{"formula": "LiAg3", "sg": "#139", "xc": "r²SCAN", "enthalpy of formation [eV atom⁻¹]": -0.1}
{"formula": "TiNb2B", "sg": "#63", "xc": "r²SCAN", "enthalpy of formation [eV atom⁻¹]": -0.4}